## free-standing (110) slab of polar orthorhombic (Pca21) HfO₂ with 8 cation layers, polar axis [001], NH₃-covered surfaces (3 NH₃/36 Å² each)
LDA on r2SCAN+rVV10 geometries results
remark: not checked against measurements; some molecules are loosely bound and turn easily; sensitive to the arrangement of H
magnitude of the vacuum-level offset between the two faces: 0.01 eV

## T-phase (P42/nmc) ZrO₂ (112) film with 8 layers of metal ions and vacuum on both sides, reference cell for hkl: 3.6 × 3.6 × 5.2 Å, adsorbate loading per face: 4 H₂O per 37 Å²
LDA on r2SCAN+rVV10 geometries results
remark: not checked against measurements; it may have no barrier to the lower form; sensitive to the arrangement of H; only metastable
magnitude of the vacuum-level offset between the two faces: 0.01 eV